With SevenNet-l3i5 (machine-learned potential), we obtain for HfTa$_{2}$C (space group Cmmm, #65) (Cmmm ordered phase, 44% dissimilar pairs) a relative energy taking the Cmmm atomic ordering with 67% unlike-species pairs as zero of 114.1 meV per atom.